Calculations on the gas-phase reaction Lu(OEt)3 → Lu(OH)(OEt)2 + C2H4 with ωB97M-V//PBE0-D3(BJ) (remark: not checked against measurements) yield an enthalpy of reaction at 298 K of 56.2 kJ mol⁻¹, a Gibbs free energy of reaction at 298 K and 1 bar of 9 kJ mol⁻¹, a Gibbs free energy of reaction at 500 K and 1 bar of -25 kJ mol⁻¹ and a Gibbs free energy of reaction at 700 K and 1 bar of -61 kJ mol⁻¹.
Calculations on the reaction Si3H8(g) → Si2H5* + SiH3* (dissociative adsorption) at two neighbouring atoms of a step's edge (bare Si and bare Si) on otherwise H-covered Si(001)-(2×1) with SB steps (nonrebonded) (4.73 nm² cell) with HSE06-D3(BJ)//r²SCAN+rVV10 (remark: not checked against measurements) yield an adsorption energy of the reactant before it reacts (negative values mean binding) of -0.76 eV and a reaction energy from separated reactants to product of -2.81 eV.
With RPBE on rescaled r²SCAN geometries, we obtain for a free-standing 0.48 nm diameter [110] nanowire of RuSi (space group Pm-3m) (6 atoms per repeat, as Ru3Si3) an electronic DOS per atom at the Fermi energy (smearing applied, Fermi energy in the bandgap) of 0.239 states/(eV atom).
Calculations on a complex of substitutional N on the O site and a H interstitial defect (N<sub>O</sub>–H<sub>i</sub>) in alpha-Al<sub>2</sub>O<sub>3</sub> (space group R-3c) (charge +1, spin 1/2, about C1 symmetry, nucleus: Al with 5 O at 1.78 to 1.99 Å and 1 N at 2.22 Å, 2.22 Å from the atom with the most spin) with r²SCAN on HSE06 geometries yield an e²qQ/h of ²⁷Al of 3.96 MHz and a spin density integrated over the atom's Voronoi cell of 0.007 electrons.
With r2SCAN, we obtain for an O atom (bonded to 3 Ga at 1.86 to 1.91 Å) in amorphous 2:3:1 indium-gallium-zinc oxide (defect-free, quenched sample 1) (remark: such values missed their lab check; a learned potential made the glass) a ¹⁷O NMR quadrupolar coupling parameter C_Q of 5.08 MHz and an EFG asymmetry parameter η of 0.66.
With r²SCAN ΔSCF on r²SCAN+rVV10 geometries, we obtain for a C atom (in C2H8N, which has no bond to the surface; bonded to 3 H and N; one of 2 alike) of reacted HNMe2 (turned into C2H8N (with H from the slab, with no bond to the surface)) on TiN(111) covered by 2/3 ML O + 1/3 ML OH, both on the N sites that continue the bulk lattice (coverage 1.08 per nm²) (remark: its lab check passed, but had no case like this; an idealized termination; other products may be lower; the hole is probably overscreened in this small cell; a charge-transfer final state, so the main line may lie higher) a C 1s BE (vs. E<sub>F</sub>, one-point calibration to experiment) of 287.87 eV.
With HSE06 on r²SCAN geometries, we obtain for an O atom (neighbours Ga at 1.79 Å (which has 3 O), In at 2.08 Å (6 O), Zn at 2.30 Å (5 O); 3.08 Å from the defect) at an O vacancy (charge +1; the missing O was bonded to 2 In, 1 Ga and 1 Zn; nearest metals Ga at 1.6 Å, Zn at 2.0 Å, In at 2.1 Å, In at 2.5 Å and Zn at 3.3 Å) in amorphous InGaZnO4 (cooled at 3 K/ps) (remark: a learned potential made the glass; this form is never the stable one in HSE06) a s-like net spin within the atom's PAW radius of 0.002 electrons and a p-orbital spin population in the atom's PAW sphere of 0.072 electrons.
Calculations on substitutional Na on the Zr site (Na<sub>Zr</sub>) in ordered Hf<sub>0.5</sub>Zr<sub>0.5</sub>O<sub>2</sub> (space group P2<sub>1</sub>) (an ordered alloy, with the pure elements as reservoirs) with HSE06 (remark: a hybrid suits this metal reservoir poorly; not checked against measurements) yield an energy of defect formation with the Fermi level at the gap centre of 7.07 eV, a ground-state defect charge for E<sub>F</sub> − E<sub>V</sub> = E<sub>g</sub>/2 of -3 e, a ΔE<sub>f</sub>(q = 0) with the Fermi energy at the VBM of 11.69 eV, a ΔE<sub>f</sub>(q = -1) with the Fermi energy at the VBM of 12.70 eV and a ΔE<sub>f</sub>(q = -3) with the Fermi energy at the VBM of 15.69 eV.